Nb-site Mn (Mn_Nb) in Heusler NbRu2Al (1-in-8 replacement) was studied in r²SCAN, where its mean density of states in a window of roughly ±0.4 eV centred on EF equals 0.155 states/eV per atom, its electron spin polarization in an energy window around EF equals 45.90 %, its total spin moment per cell equals 2.158 μ_B and its largest local magnetic moment (spin contribution) equals 3.204 μ_B.

NbCrS5 in P2_1/m was studied in HISS, where its mean density of states in a window of roughly ±0.4 eV centred on EF equals 0.121 states/eV per atom, its electron spin polarization in an energy window around EF equals 69.91 % and its largest local magnetic moment (spin contribution) equals 2.927 μ_B.

Neutral antisite Rh on the Hf sublattice (Rh_Hf) (next to 9 Hf and 4 Rh) in Hf4RhCu in P4/mmm (24-atom supercell) was studied in r²SCAN+SOC, where its mean density of states in a window of roughly ±0.4 eV centred on EF equals 0.702 states/eV per atom.

Within GGA-PBEsol, Zn-site Mg (Mg_Zn) in Sc3ZnN2 in P6_3/mmc (1-in-8 replacement) is found to have a mean density of states in a window of roughly ±0.4 eV centred on EF of 0.524 states/eV per atom.

Within HSE06, neutral O at an interstitial site (O_i) in Zr8C3N2 in C2/m (26-atom supercell) is found to have a mean density of states in a window of roughly ±0.4 eV centred on EF of 0.294 states/eV per atom.

Within r²SCAN, Fe6Pt5Ni in Immm is found to have a mean density of states in a window of roughly ±0.4 eV centred on EF of 0.596 states/eV per atom, an electron spin polarization in an energy window around EF of -48.43 % and a largest local magnetic moment (spin contribution) of 3.148 μ_B.

Within optB88-vdW, La substituting for Y in YB4 in P4/mbm (1 in 8) is found to have a mean density of states in a window of roughly ±0.4 eV centred on EF of 0.119 states/eV per atom.

Within OFR2, Mo substituting for Cr in V5W2Cr in I4/mmm (1 in 4) is found to have a mean density of states in a window of roughly ±0.4 eV centred on EF of 1.155 states/eV per atom.

Within GGA-PBEsol, Mg3Y in Pm-3m (remark: doubtful) is found to have a mean density of states in a window of roughly ±0.4 eV centred on EF of 0.802 states/eV per atom.

Within LDA, RuPdPtO6 in P312 is found to have a mean density of states in a window of roughly ±0.4 eV centred on EF of 0.536 states/eV per atom, an electron spin polarization in an energy window around EF of -42.10 % and a largest local magnetic moment (spin contribution) of 0.869 μ_B.

Co5Ga3Sn2 in P2_1/m was studied in r²SCAN+rVV10 (remark: doubtful: a missing or small moment may come from starting with too little spin, or none), where its mean density of states in a window of roughly ±0.4 eV centred on EF equals 0.970 states/eV per atom.

Sn substituting for Al (site 1 of 2) in TiPd4Al3 in R-3m (1 in 12) was studied in mBEEF, where its mean density of states in a window of roughly ±0.4 eV centred on EF equals 0.471 states/eV per atom.

TiAlN2 in P3m1 was studied in GGA-PBEsol, where its mean density of states in a window of roughly ±0.4 eV centred on EF equals 0.474 states/eV per atom.

The neutral La vacancy (V_La) (site 2 of 5) in La12AgAl3 in P4/mmm (32-atom supercell) was studied in GGA-PBEsol, where its mean density of states in a window of roughly ±0.4 eV centred on EF equals 1.255 states/eV per atom.

Within LDA, neutral H at an interstitial site (H_i) in CaYIr4 in F-43m (24-atom supercell) is found to have a mean density of states in a window of roughly ±0.4 eV centred on EF of 0.758 states/eV per atom.

CaPtSn in P31m was studied in r²SCAN+SOC, where its mean density of states in a window of roughly ±0.4 eV centred on EF equals 0.434 states/eV per atom.

Within HSE06, neutral antisite Y on the Sb sublattice (Y_Sb) in YGa2Sb in P4/mmm (32-atom supercell) is found to have a mean density of states in a window of roughly ±0.4 eV centred on EF of 0.370 states/eV per atom.

Within SOGGA, Al-site Cd (Cd_Al) (next to 8 Al and 4 Ta) in TiTaNiAl5 in P4/mmm (1-in-20 replacement) is found to have a mean density of states in a window of roughly ±0.4 eV centred on EF of 0.812 states/eV per atom, an electron spin polarization in an energy window around EF of 1.18 % and a largest local magnetic moment (spin contribution) of 0.344 μ_B.

Li substituting for Ni in CoNiZn2 in Fm-3m (1 in 8) was studied in GAM, where its mean density of states in a window of roughly ±0.4 eV centred on EF equals 0.805 states/eV per atom.

Within r²SCAN+SOC, La2Pd2In in P4/mbm is found to have a mean density of states in a window of roughly ±0.4 eV centred on EF of 0.623 states/eV per atom.

Within HSE12s, Zn-site Ag (Ag_Zn) in CaScZn4 in F-43m (1-in-16 replacement) is found to have a mean density of states in a window of roughly ±0.4 eV centred on EF of 0.449 states/eV per atom.

Bi-site Pb (Pb_Bi) (site 2 of 2) in BaBiO3 in P-1 (1-in-6 replacement) was studied in GGA-PBEsol, where its mean density of states in a window of roughly ±0.4 eV centred on EF equals 0.128 states/eV per atom.

The neutral O vacancy (V_O) in Zr6AlO in R-3 (32-atom supercell) was studied in SG4, where its mean density of states in a window of roughly ±0.4 eV centred on EF equals 0.990 states/eV per atom.

Within optPBE-vdW, Sn substituting for Al in Rh4Al in I4/m (25% Sn) is found to have a mean density of states in a window of roughly ±0.4 eV centred on EF of 1.010 states/eV per atom.

N substituting for O (next to 1 Cr) in In2CrTeO8 in Cmmm (1 in 16) was studied in GGA-PBEsol, where its mean density of states in a window of roughly ±0.4 eV centred on EF equals 0.117 states/eV per atom, its electron spin polarization in an energy window around EF equals 69.36 %, its total spin moment per cell equals 2.997 μ_B and its largest local magnetic moment (spin contribution) equals 1.694 μ_B.

Neutral antisite Nb on the Mo sublattice (Nb_Mo) in Nb2VMo in Fm-3m (32-atom supercell) was studied in OFR2, where its mean density of states in a window of roughly ±0.4 eV centred on EF equals 1.296 states/eV per atom.

Within r²SCAN+SOC, Hf2Zr5NbN8 in P2/m is found to have a mean density of states in a window of roughly ±0.4 eV centred on EF of 0.311 states/eV per atom.

The neutral Ga vacancy (V_Ga) in Ba2Mg6Ga3 in P31m (33-atom supercell) was studied in r²SCAN, where its mean density of states in a window of roughly ±0.4 eV centred on EF equals 0.605 states/eV per atom.

Ti4NbNi3Ge4 in Pm was studied in r²SCAN+rVV10, where its mean density of states in a window of roughly ±0.4 eV centred on EF equals 0.660 states/eV per atom.

Y-site Ti (Ti_Y) in Ba2CaYTe4 in P2/m (1-in-4 replacement) was studied in r²SCAN+rVV10, where its mean density of states in a window of roughly ±0.4 eV centred on EF equals 0.304 states/eV per atom, its electron spin polarization in an energy window around EF equals 13.09 %, its total spin moment per cell equals 2.245 μ_B and its largest local magnetic moment (spin contribution) equals 2.001 μ_B.

Within r²SCAN, N substituting for O in BaPtBiO6 in P312 (1 in 18) is found to have a mean density of states in a window of roughly ±0.4 eV centred on EF of 0.518 states/eV per atom.

Ir-site Ag (Ag_Ir) in ScIr2In in P4/mmm (1-in-16 replacement) was studied in r²SCAN, where its mean density of states in a window of roughly ±0.4 eV centred on EF equals 0.278 states/eV per atom.